According to rVV10, TaPt [Pmma] has a density of states within about 0.4 eV of the Fermi level of 0.757 states/eV per atom.
According to HSE, a neutral Sn-on-Fe antisite defect (Sn_{Fe}) (next to 12 Fe and 2 Sn) in Fe5Sn [P-3m1] (calculated in a cell of 36 atoms) has a density of states within about 0.4 eV of the Fermi level of 0.302 states/eV per atom, a spin polarisation near the Fermi level of -16.17 %, a net spin moment of the cell of 79.95 μB and a largest spin moment on one atom of 3.028 μB.
According to GGA-PBEsol, Au incorporated on the Ni sublattice (Au_{Ni}) in BaCaNi2Si2 [P4mm] (1 in every 8 substituted) has a density of states within about 0.4 eV of the Fermi level of 0.699 states/eV per atom.
At the GGA-PBEsol level, P incorporated on the S sublattice (P_{S}) (next to 3 Al and 1 Zn) in ZnAl5S8 [F-43m] (1 in every 32 substituted) shows a density of states within about 0.4 eV of the Fermi level of 0.146 states/eV per atom.
According to HSE, Zn incorporated on the In sublattice (Zn_{In}) in Ba2InGa3Ge4 [P-4m2] (1 in every 4 substituted) has a density of states within about 0.4 eV of the Fermi level of 0.266 states/eV per atom.
At the optB86b-vdW level, neutral interstitial Ge (Ge_{i}) in La2Ni2GeAs [P-6m2] (calculated in a cell of 24 atoms) shows a density of states within about 0.4 eV of the Fermi level of 0.601 states/eV per atom.
At the r²SCAN level, Si incorporated on the Ga sublattice (Si_{Ga}) in Sc10Ga3As3 [P-62m] (1 in every 6 substituted) shows a density of states within about 0.4 eV of the Fermi level of 0.634 states/eV per atom.
According to r²SCAN, a neutral vacancy on the Au sublattice (V_{Au}) (5-fold site) in Sr2MgAu3Ga4 [P-4m2] (calculated in a cell of 30 atoms) has a density of states within about 0.4 eV of the Fermi level of 0.449 states/eV per atom.
According to r²SCAN, Fe incorporated on the Co sublattice (Fe_{Co}) in CoCu6Al [Pmmm] (1 in every 4 substituted) has a density of states within about 0.4 eV of the Fermi level of 0.372 states/eV per atom, a spin polarisation near the Fermi level of -5.59 %, a net spin moment of the cell of 1.086 μB and a largest spin moment on one atom of 3.076 μB.
According to r²SCAN, LaCoNi [P-6m2] has a density of states within about 0.4 eV of the Fermi level of 1.336 states/eV per atom.
According to HSE, I incorporated on the Te sublattice (I_{Te}) (next to 3 La, 1 Sc and 2 Y) in La3Y2ScTe6 [P-1] (1 in every 18 substituted) has a density of states within about 0.4 eV of the Fermi level of 0.529 states/eV per atom.
At the WC level, Zn incorporated on the Cu sublattice (Zn_{Cu}) (site 3 of 3) in Pt6Cu5Al [C2/m] (1 in every 15 substituted) shows a density of states within about 0.4 eV of the Fermi level of 0.583 states/eV per atom.
At the r2SCAN+D3(BJ)-ATM level, Hf3Ta4C7 [P1] shows a density of states within about 0.4 eV of the Fermi level of 0.244 states/eV per atom.
According to SOGGA, Mg5IrPd4 [P4/mmm] has a density of states within about 0.4 eV of the Fermi level of 0.331 states/eV per atom.
At the HSE level, Zn incorporated on the Au sublattice (Zn_{Au}) in NaAuGe [Imm2] (1 in every 8 substituted) shows a density of states within about 0.4 eV of the Fermi level of 0.212 states/eV per atom.
According to BEEF-vdW, a neutral Zn-on-Au antisite (4-fold site) in La2RhAu3Zn4 [P-4m2] (30-atom cell) has a density of states within about 0.4 eV of the Fermi level of 0.634 states/eV per atom.
At the r²SCAN level, TiNb3MoNi [I4/mmm] shows a density of states within about 0.4 eV of the Fermi level of 0.923 states/eV per atom.
According to HSE, Pb substituting for Ge (site 3 of 3) in Rh4Ge3Si [Pm] (1 in 12) has a density of states within about 0.4 eV of the Fermi level of 0.302 states/eV per atom.
According to DFT-LDA, YPt6B2 [P6/mmm] has a density of states within about 0.4 eV of the Fermi level of 0.309 states/eV per atom.
According to v2-sregTM, PtAg3 [Pm-3m] has a density of states within about 0.4 eV of the Fermi level of 0.324 states/eV per atom.
According to HSE, Sb incorporated on the Ge sublattice (Sb_{Ge}) in Mn2Ni3Ge [R-3m] (1 in every 4 substituted) has a density of states within about 0.4 eV of the Fermi level of 0.297 states/eV per atom, a spin polarisation near the Fermi level of -31.95 %, a net spin moment of the cell of 39.59 μB and a largest spin moment on one atom of 4.341 μB.
According to vdW-DF-cx, La2YO3 [P-3m1] has a density of states within about 0.4 eV of the Fermi level of 0.418 states/eV per atom.
According to r2SCAN+SOC, Pb incorporated on the Ag sublattice (Pb_{Ag}) in Ti3Ag2 [I4/mmm] (1 in every 18 substituted) (remark: doubtful: the cells may differ in a second way, such as a distortion that only some of them made, so their differences needn't come from the stated change) has a density of states within about 0.4 eV of the Fermi level of 1.013 states/eV per atom.
At the r²SCAN level, a neutral O interstitial (O_{i}) in Rh3CoAl4 [P4/mmm] (calculated in a cell of 32 atoms) shows a density of states within about 0.4 eV of the Fermi level of 0.228 states/eV per atom, a spin polarisation near the Fermi level of 16.64 %, a net spin moment of the cell of 1.887 μB and a largest spin moment on one atom of 0.821 μB.